Computed values

formula	space group	method	result
Ca2Pd3P3	Immm	DFT (r2SCAN)	modulus of rigidity 48.3 GPa; Young's modulus of elasticity 126 GPa; Poisson's ratio σ 0.31; D_calc 5.74 g cm⁻³; bulk modulus (K) 106 GPa; elastic anisotropy index Aᵁ 0.17
CaNiAl3	P21/m	DFT (r2SCAN)	first-neighbor distance r(Ni–Al) 2.35 Å; first-neighbor distance r(Ca–Ni) 3.01 Å
Ta2FePt6	C2/m	DFT (r2SCAN)	net magnetization 0.00 μB/atom
In3AsS3	Cm	r²SCAN+rVV10	electron effective mass along the b axis 0.12 mₑ; electron effective mass at 2° from the normal to the ab plane 0.15 mₑ; electron effective mass at 2° from the a axis 0.21 mₑ